DFT results

Formula, Symmetry, Functional, Result
C21H15NS, "P-1, triclinic", r2SCAN+rVV10, "electrons per atom (filled shells, C 2p) 2.8; band centre from the valence band top (filled shells, C 2p) -5.09 eV; electrons per atom (filled shells, H 1s) 0.7; band centre from the valence band top (filled shells, H 1s) -6.10 eV; electrons per atom (filled shells, N 2p) 3.6; band centre from the valence band top (filled shells, N 2p) -3.33 eV"
BrO3SeY, "Pnma, orthorhombic", DFT (r2SCAN), "electrons per atom (filled shells, Y 4d) 1.2; band centre from the valence band top (filled shells, Y 4d) -2.78 eV; electrons per atom (filled shells, Se 4p) 2.1; band centre from the valence band top (filled shells, Se 4p) -4.88 eV; electrons per atom (filled shells, Br 4p) 5.5; band centre from the valence band top (filled shells, Br 4p) -0.79 eV"
S11Ta2Tl4, "P-1, triclinic", r2SCAN+rVV10, "electrons per atom (filled shells, Tl 6s) 1.9; band centre from the valence band top (filled shells, Tl 6s) -4.17 eV; electrons per atom (filled shells, Tl 6p) 0.9; electrons per atom (filled shells, Ta 5d) 3.7; electrons per atom (filled shells, S 3p) 4.4; band centre from the valence band top (filled shells, S 3p) -3.04 eV"
Ni2OTi4, "Fd-3m, cubic", DFT (r2SCAN), "electrons per atom (filled shells, Ti 3d) 2.9; band centre from the Fermi level (filled shells, Ti 3d) -1.84 eV; electrons per atom (filled shells, Ni 3d) 8.8; band centre from the Fermi level (filled shells, Ni 3d) -2.40 eV; electrons per atom (filled shells, O 2p) 4.9; band centre from the Fermi level (filled shells, O 2p) -7.52 eV"
InPdSc4Zn2, "R-3m, rhombohedral", DFT (r2SCAN), "electrons per atom (filled shells, Sc 3d) 2.0; band centre from the Fermi level (filled shells, Sc 3d) -1.79 eV; electrons per atom (filled shells, Pd 4d) 9.3; band centre from the Fermi level (filled shells, Pd 4d) -3.65 eV; electrons per atom (filled shells, Zn 3d) 9.9; band centre from the Fermi level (filled shells, Zn 3d) -7.34 eV"
AlCo8Sc3, "R3m, rhombohedral", DFT (r2SCAN), "electrons per atom (filled shells, Sc 3d) 2.0; band centre from the Fermi level (filled shells, Sc 3d) -2.32 eV; electrons per atom (filled shells, Co 3d) 7.8; band centre from the Fermi level (filled shells, Co 3d) -2.65 eV; electrons per atom (filled shells, Al 3p) 2.6; band centre from the Fermi level (filled shells, Al 3p) -3.58 eV"
AuInN2Zr4, "P-6m2, hexagonal", DFT (r2SCAN), "electrons per atom (filled shells, In 5p) 2.2; band centre from the Fermi level (filled shells, In 5p) -2.58 eV; electrons per atom (filled shells, N 2p) 4.1; band centre from the Fermi level (filled shells, N 2p) -5.24 eV"
Br4F2Rb2Te, "C2/m, monoclinic", r2SCAN+rVV10, "electrons per atom (filled shells, Rb 4p) 6.0; band centre from the valence band top (filled shells, Rb 4p) -9.61 eV; electrons per atom (filled shells, Te 5s) 1.9; band centre from the valence band top (filled shells, Te 5s) -9.79 eV; electrons per atom (filled shells, Te 5p) 2.0; band centre from the valence band top (filled shells, Te 5p) -4.94 eV"
MnPtZn2, Pmmn, DFT (r2SCAN), "electrons per atom (filled shells, Mn 3d) 5.7; band centre from the Fermi level (filled shells, Mn 3d) -3.30 eV; electrons per atom (filled shells, Pt 5d) 9.3; band centre from the Fermi level (filled shells, Pt 5d) -3.80 eV; electrons per atom (filled shells, Zn 3d) 10; band centre from the Fermi level (filled shells, Zn 3d) -7.70 eV"
Ag3Au8In2, "Cmmm, orthorhombic", DFT (r2SCAN), "electrons per atom (filled shells, In 5p) 2.1; band centre from the Fermi level (filled shells, In 5p) -3.90 eV"
CuSe2SnTeY, "Cmcm, orthorhombic", r2SCAN+rVV10, "electrons per atom (filled shells, Y 4d) 1.9; electrons per atom (filled shells, Cu 3d) 9.7; band centre from the valence band top (filled shells, Cu 3d) -2.51 eV; electrons per atom (filled shells, Sn 5s) 1.9; band centre from the valence band top (filled shells, Sn 5s) -6.20 eV; electrons per atom (filled shells, Sn 5p) 1.7"
As4Ca3Co2Cu2, "P-3m1, trigonal", DFT (r2SCAN), "electrons per atom (filled shells, As 4p) 4.5; band centre from the Fermi level (filled shells, As 4p) -3.15 eV"